{"formula": "Tl2SeBr6", "sg": "I4/m", "xc": "r2SCAN+rVV10 shifted to the HSE06 gap", "n(0)": 2.58, "electronic dielectric constant": 6.66, "index of refraction at 589 nm": 2.93, "Δn(λ → ∞)": 0.002, "589 nm birefringence": 0.011, "E_onset (direct absorption, α = 1/μm) [eV]": 2.62}
{"formula": "HgIn2NpBr6", "sg": "R3", "xc": "r2SCAN+rVV10 shifted to the HSE06 gap", "n(0)": 2.14, "electronic dielectric constant": 4.60, "index of refraction at 589 nm": 2.06, "Δn(λ → ∞)": 0.142, "589 nm birefringence": 0.053, "E_onset (direct absorption, α = 1/μm) [eV]": 1.56}